Calculated properties

Calculations on the reaction Hf(NMe2)4 → C8H23HfN4* + H* (by C-H scission; Hf(NMe2)4 = tetrakis(dimethylamido)hafnium) at a full inhibitor layer of 1-hexene (bound by BuCHCH2 → C6H11* + ½ H2; 3.4 per nm²) on W (110), bare (1.48 nm² cell, gas at 10 Pa) with transition-state theory on r2SCAN+rVV10 (remark: not checked against measurements; the inhibitors move aside, over an unknown barrier; with estimated vibrations) yield an Arrhenius activation energy referenced to the adsorbed state at 250 °C of 1.41 eV, a log10 of the pre-exponential factor for the reaction from the adsorbed state in s⁻¹ at 250 °C of 8.5, a log10 of the forward rate constant from the adsorbed state (s⁻¹) at 250 °C of -5.1, a log10 kr (reverse reaction, kr in s⁻¹) at 250 °C of 4.3 and a log10 γ (γ = reaction probability per collision) at 250 °C of -16.8. With rev-vdW-DF2//r2SCAN+rVV10, we obtain for MoO2Cl2 adsorbed on chlorinated monoclinic HfO2(-111), with 2.3 terminal Cl and 6.9 bridging Cl per nm² (1.31 nm² cell) (remark: not checked against measurements; includes the strain of a crowded layer) an energy change on adsorption of the intact molecule (negative if bound) of -0.38 eV. With transition-state theory on optB88-vdW//r2SCAN+rVV10, we obtain for the reaction Hf(OiPr)4 → C12H27HfO4* + H* (by C-H scission; Hf(OiPr)4 = tetraisopropoxohafnium) at a full inhibitor layer of butanethiol (bound by BuSH → C4H9S* + ½ H2; 6.1 per nm²), less one molecule per cell, on Cu (111), bare (1.48 nm² cell, gas at 10 Pa) (remark: not checked against measurements; a surface atom is drawn up, over an unknown barrier; an unconfirmed saddle; with estimated vibrations) a log10 kr (reverse reaction, kr in s⁻¹) at 250 °C of 8.9. With rev-vdW-DF2//r2SCAN+rVV10, we obtain for the reaction [C2H6N]* + RuCpEt(CO)2 → [C2H6N]Ru(C5H5)Et(CO)* + CO (RuCpEt(CO)2 = dicarbonyl(cyclopentadienyl)(ethyl)ruthenium) at a full inhibitor layer of bis(dimethylamino)dimethylsilane (bound by SiMe2(NMe2)2 → SiC4H12N* + C2H6N*; 1.1 per nm²), less one molecule per cell, on bare TiN(100) (1.78 nm² cell) (remark: not checked against measurements; an unconfirmed saddle) a TS energy relative to separated reactants of 1.52 eV and a reaction barrier from the adsorbed state of 2.33 eV.